the mean of r2SCAN and BEEF-vdW predicts that the O-covered Ir–Rh–Ir(111) surface has an oxygen adsorption energy (θ = 1/4 ML) of -1.67 eV, an adsorption energy of oxygen on increasing the coverage from 1/4 to 1/2 ML of -1.30 eV, an O adsorption energy (θ = 1/2 → 1 ML) of -0.384 eV, a surface-normal vibrational wavenumber of O at 1/4 ML of 490 cm^-1 and a ΔE for exchanging the top two layers in the presence of oxygen of -0.17 eV atom⁻¹. PET-MAD (a learned potential) predicts that oxygen on a monolayer of Au on Pt(111) has an oxygen adsorption energy (θ = 1/4 ML) of -0.492 eV, an adsorption energy of oxygen on increasing the coverage from 1/4 to 1/2 ML of 0.354 eV, an O adsorption energy (θ = 1/2 → 1 ML) of 1.35 eV and a surface-normal vibrational wavenumber of O at 1/4 ML of 424 cm^-1. PET-MAD (a learned potential) gives oxygen on a monolayer of Tc on Ru on Pd(111) an oxygen adsorption energy (θ = 1/4 ML) of -4.46 eV, an adsorption energy of oxygen on increasing the coverage from 1/4 to 1/2 ML of -4.23 eV, an O adsorption energy (θ = 1/2 → 1 ML) of -3.96 eV and a surface-normal vibrational wavenumber of O at 1/4 ML of 521 cm^-1. PET-MAD (a learned potential) predicts that oxygen on a monolayer of Re on W(110) at -0.7% strain has an oxygen adsorption energy (θ = 1/4 ML) of -4.05 eV, an adsorption energy of oxygen on increasing the coverage from 1/4 to 1/2 ML of -4.08 eV, an O adsorption energy (θ = 1/2 → 1 ML) of -3.54 eV and a surface-normal vibrational wavenumber of O at 1/4 ML of 492 cm^-1. HSE06 (VASP) gives O* on strained Ag(111) (ε = +2%) an oxygen adsorption energy (θ = 1/4 ML) of 0.179 eV and a work function change at 1/4 ML of 1.35 eV. r2SCAN (our DFT code) gives O* on strained W(110) (ε = -4%) an oxygen adsorption energy (θ = 1/4 ML) of -4.24 eV and an adsorption energy of oxygen on increasing the coverage from 1/4 to 1/2 ML of -4.11 eV. HSE06 (our DFT code, free layers: 2, k points: 12, layers: 4) predicts that oxygen adsorbed on +2%-strained Al(111) with a subsurface Ti layer has an oxygen adsorption energy (θ = 1/4 ML) of -4.50 eV, an adsorption energy of oxygen on increasing the coverage from 1/4 to 1/2 ML of -4.67 eV, an O adsorption energy (θ = 1/2 → 1 ML) of -5.28 eV and a work function change at 1/4 ML of -0.35 eV. PET-MAD (a learned potential) predicts that oxygen on a monolayer of Ir on Pd(111) has an oxygen adsorption energy (θ = 1/4 ML) of -3.59 eV, an adsorption energy of oxygen on increasing the coverage from 1/4 to 1/2 ML of -2.87 eV, an O adsorption energy (θ = 1/2 → 1 ML) of -1.56 eV and a surface-normal vibrational wavenumber of O at 1/4 ML of 491 cm^-1. PET-MAD (a learned potential) predicts that the +1.2%-strained Os(1 ML)/Ru(0001) surface with adsorbed oxygen has an oxygen adsorption energy (θ = 1/4 ML) of -3.53 eV, an adsorption energy of oxygen on increasing the coverage from 1/4 to 1/2 ML of -3.16 eV, an O adsorption energy (θ = 1/2 → 1 ML) of -2.57 eV and a surface-normal vibrational wavenumber of O at 1/4 ML of 526 cm^-1. r2SCAN (our DFT code, four layers) predicts that oxygen on Pt(111) at -3.5% strain has an oxygen adsorption energy (θ = 1/4 ML) of -0.862 eV and an adsorption energy of oxygen on increasing the coverage from 1/4 to 1/2 ML of -0.655 eV. the mean of r2SCAN and BEEF-vdW predicts that oxygen on Nb(110) at +1.7% strain has an oxygen adsorption energy (θ = 1/4 ML) of -4.91 eV, a work function change at 1/4 ML of -0.10 eV, a surface-normal vibrational wavenumber of O at 1/4 ML of 460 cm^-1 and a ΔE for exchanging the top two layers in the presence of oxygen of 0.00 eV atom⁻¹. PET-MAD (a learned potential) predicts that O* on strained Ce(111) (ε = -4.8%) has an oxygen adsorption energy (θ = 1/4 ML) of -6.31 eV, an adsorption energy of oxygen on increasing the coverage from 1/4 to 1/2 ML of -6.16 eV, an O adsorption energy (θ = 1/2 → 1 ML) of -4.54 eV and a surface-normal vibrational wavenumber of O at 1/4 ML of 310 cm^-1. PET-MAD (a learned potential) gives the +10%-strained Cd(1 ML)/Au(111) surface with adsorbed oxygen an oxygen adsorption energy (θ = 1/4 ML) of -2.75 eV, an adsorption energy of oxygen on increasing the coverage from 1/4 to 1/2 ML of -2.56 eV, an O adsorption energy (θ = 1/2 → 1 ML) of -0.734 eV and a surface-normal vibrational wavenumber of O at 1/4 ML of 296 cm^-1. the mean of r2SCAN and BEEF-vdW predicts that oxygen adsorbed on +4%-strained Os(0001) with a subsurface Ir layer has an oxygen adsorption energy (θ = 1/4 ML) of -2.98 eV, an adsorption energy of oxygen on increasing the coverage from 1/4 to 1/2 ML of -2.39 eV, an O adsorption energy (θ = 1/2 → 1 ML) of -1.80 eV, a work function change at 1/4 ML of -0.01 eV, a surface-normal vibrational wavenumber of O at 1/4 ML of 459 cm^-1 and a ΔE for exchanging the top two layers in the presence of oxygen of 0.026 eV atom⁻¹. the mean of r2SCAN and BEEF-vdW predicts that O/Re(1 ML)/Ru(0001) has an oxygen adsorption energy (θ = 1/4 ML) of -3.36 eV, an adsorption energy of oxygen on increasing the coverage from 1/4 to 1/2 ML of -3.24 eV, an O adsorption energy (θ = 1/2 → 1 ML) of -2.93 eV, a work function change at 1/4 ML of -0.01 eV and a ΔE for exchanging the top two layers in the presence of oxygen of 0.084 eV atom⁻¹. PET-MAD (a learned potential) gives O/Cu(1 ML)/Rh/Ru(0001) an oxygen adsorption energy (θ = 1/4 ML) of -2.95 eV, an adsorption energy of oxygen on increasing the coverage from 1/4 to 1/2 ML of -1.97 eV, an O adsorption energy (θ = 1/2 → 1 ML) of -0.406 eV and a surface-normal vibrational wavenumber of O at 1/4 ML of 384 cm^-1. PET-MAD (a learned potential) predicts that oxygen on a monolayer of Ir on Pt(111) at -2.7% strain has an oxygen adsorption energy (θ = 1/4 ML) of -3.36 eV, an adsorption energy of oxygen on increasing the coverage from 1/4 to 1/2 ML of -2.76 eV, an O adsorption energy (θ = 1/2 → 1 ML) of -1.13 eV and a surface-normal vibrational wavenumber of O at 1/4 ML of 542 cm^-1. PET-MAD (a learned potential) gives the -4%-strained Ni(1 ML)/Pt(111) surface with adsorbed oxygen an oxygen adsorption energy (θ = 1/4 ML) of -4.40 eV, an adsorption energy of oxygen on increasing the coverage from 1/4 to 1/2 ML of -3.66 eV, an O adsorption energy (θ = 1/2 → 1 ML) of -2.15 eV and a surface-normal vibrational wavenumber of O at 1/4 ML of 486 cm^-1. r2SCAN (our DFT code, four layers) predicts that oxygen adsorbed on +1%-strained Co(0001) with a subsurface Ni layer has an oxygen adsorption energy (θ = 1/4 ML) of -2.98 eV, an adsorption energy of oxygen on increasing the coverage from 1/4 to 1/2 ML of -1.91 eV, a work function change at 1/4 ML of 0.29 eV and a surface-normal vibrational wavenumber of O at 1/4 ML of 478 cm^-1. PET-MAD (a learned potential) predicts that oxygen on a monolayer of Al on Re on Al(111) at +7% strain has an oxygen adsorption energy (θ = 1/4 ML) of -5.43 eV, an adsorption energy of oxygen on increasing the coverage from 1/4 to 1/2 ML of -5.68 eV, an O adsorption energy (θ = 1/2 → 1 ML) of -6.13 eV and a surface-normal vibrational wavenumber of O at 1/4 ML of 310 cm^-1. PET-MAD (a learned potential) predicts that oxygen on Y(0001) at -4.5% strain has an oxygen adsorption energy (θ = 1/4 ML) of -7.20 eV, an adsorption energy of oxygen on increasing the coverage from 1/4 to 1/2 ML of -7.04 eV, an O adsorption energy (θ = 1/2 → 1 ML) of -7.30 eV and a surface-normal vibrational wavenumber of O at 1/4 ML of 373 cm^-1. HSE06 (VASP, free layers: 2, layers: 4) predicts that oxygen on a monolayer of Ti on Re(0001) at +2% strain has an oxygen adsorption energy (θ = 1/4 ML) of -6.79 eV. r2SCAN (VASP) predicts that the -2.5%-strained Co(1 ML)/Pd(111) surface with adsorbed oxygen has an oxygen adsorption energy (θ = 1/4 ML) of -3.20 eV, an adsorption energy of oxygen on increasing the coverage from 1/4 to 1/2 ML of -2.51 eV, a work function change at 1/4 ML of 0.65 eV and a surface-normal vibrational wavenumber of O at 1/4 ML of 470 cm^-1. r2SCAN (VASP, free layers: 2, layers: 6) predicts that oxygen on the (0001) face of rhenium has an oxygen adsorption energy (θ = 1/4 ML) of -3.83 eV, an adsorption energy of oxygen on increasing the coverage from 1/4 to 1/2 ML of -3.70 eV, a work function change at 1/4 ML of 0.12 eV and a surface-normal vibrational wavenumber of O at 1/4 ML of 552 cm^-1.